Formula; Space group; Case; Method; Remark; Result
amorphous In-Zn oxide (In:Zn = 1:1); -; "O atom (bonded to 2 In and 1 Zn; 3.79 Å from the defect) at an O vacancy holding one H (charge +1; as H on metal; the missing O was bonded to 4 In; nearest metals In at 2.1 Å, In at 2.2 Å, In at 2.8 Å, Zn at 3.2 Å and In at 3.2 Å)"; HSE06 on r2SCAN geometries; "such values missed their lab check; a learned potential made the glass; includes a lasting rearrangement of the glass"; quadrupole coupling C_Q of ¹⁷O 3.61 MHz
the aqueous cleavage of the Si-Si bond of Si(SiH3)F2-SiH3 (a cluster model of silicon) by OH⁻; -; 3 further explicit waters, etchant at 1 mol/L, associative path; ωB97M-V/C-PCM//B3LYP-D4; this method missed its lab check; "Gibbs energy barrier at 25 °C (largest rise from the reactants or any minimum reached first) 39.7 kJ/mol; log10 of the Eyring rate per bond in s⁻¹ (25 °C, 1 mol/L of etchant) 5.8"
CdTi2C MAX phase; -; crystal structure from r2SCAN; HSE06; -; "product ρλ of resistivity and mean free path (constant mean free path, along a) 10.5 ×10⁻¹⁶ Ω m²; product ρλ of resistivity and mean free path (constant mean free path, along c) 62.4 ×10⁻¹⁶ Ω m²; product ρλ of resistivity and mean free path (constant mean free path, from the conductivity's mean over directions) 14.5 ×10⁻¹⁶ Ω m²"
gaseous Ta(NEt2)3; -; name: tris(diethylamido)tantalum; r2SCAN-D4//ωB97X-D3(BJ); -; electronic energy of the triplet relative to the singlet 0.14 eV
low-density a-InGaZnO4 (ρ = 5.24 g/cm³); -; O atom (neighbours Ga at 1.89 Å (which has 4 O), Ga at 1.91 Å (5 O), Zn at 2.04 Å (4 O), In at 2.42 Å (5 O)), pristine, quenched model 2, 1 eV broadening, energies calibrated against the measured ZnO peak; LAK with a full core hole on r2SCAN geometries; "not checked against measurements; a learned potential made the glass"; "peak cross-section of the O K-edge absorption (1st of 2 peaks) 1.34 Mb; peak cross-section of the O K-edge absorption (2nd of 2 peaks) 0.53 Mb"
AlCu; #12; random vacancies on the Cu sublattice, mean over directions with stationary atoms, defect-to-lattice-site ratio 12.0:100, or 24% of the copper positions; r2SCAN + Kubo-Greenwood on PBEsol geometries; not checked against measurements; "residual resistivity 26.6 μΩ cm; residual resistivity per defect concentration 2.2 μΩ cm per % of sites"
Si0.5Ge0.5(100)-(2×1) surface, each dimer atom capped by one H; -; etch step (*Ge)2(*SiH)GeH + H2O(g) + H2O(g) → (*Ge)2(*SiH)Ge(OH) + H2(g) + H2O(g) (H2O replacing H, with a second H2O as the proton's relay), surface unit cell of 1.22 nm²; transition-state theory on ωB97M-V//r2SCAN+rVV10 with a CCSD(T) cluster correction; "r2SCAN+rVV10 missed its lab check on barriers; one random arrangement of the alloy"; "log10 of the rate constant of crossing the barrier in s⁻¹ (from the adsorbed state, 25 °C) -25.2; log10 of the rate constant of crossing the barrier in s⁻¹ (from the adsorbed state, 250 °C) -10.0; log10 of the rate constant of crossing the barrier in s⁻¹ (from the adsorbed state, 600 °C) -2.0"
AlN(10-10) surface with every topmost Al capped by one NH2 and every topmost N by one H; -; "Cl atom (no bond to the surface; accepting 5 H bonds from N) of reacted HCl (split into Cl (with no bond to the surface) and H (on N)), θ = 1.08 nm⁻²"; HSE06 ΔSCF on r2SCAN+rVV10 geometries; "not checked against measurements; other products may be lower"; core-level Cl 2p3/2 binding-energy shift (relative to Cl bonded to H in gaseous HCl) -6.15 eV
polar orthorhombic (Pca21) HfO2 with Y on 6.25% of the cation sites and compensating vacancies on 1.56% of the O sites; -; (111) film at +3% biaxial strain, one quasi-random Hf30Y2O63 cell, single domain, axis 1 the long one and 3 along the polarization as counted from fluorite; r²SCAN; not checked against measurements; "piezoelectric constant e31 -5.83 C/m²; piezoelectric constant e32 -3.40 C/m²; piezoelectric constant e15 -0.75 C/m²; piezoelectric constant e24 0.58 C/m²"
adsorbed layer of NO on Si-terminated C54-TiSi2(111); -; 1.36 nm² surface supercell; r2SCAN+rVV10//rev-vdW-DF2; "not checked against measurements; at best metastable in rev-vdW-DF2; lies above a mixture of thinner and denser layers in rev-vdW-DF2; may be too high, as it was run without spin"; mean adsorption energy per adsorbate (negative if bound) (5.9 per nm²) -2.27 eV
CH3F(ads) on freestanding ML-MoS2; -; 0.72 intact molecules per nm²; RPBE-D3//r2SCAN+rVV10; not checked against measurements; adsorption energy (negative if bound) -0.17 eV
gas-phase reaction Al(N(CH3)2)F2 → Al(CH3N)F2 + CH3; -; -; r2SCAN-D4//PBE0-D3(BJ); not checked against measurements; reaction enthalpy at 298 K 337.1 kJ/mol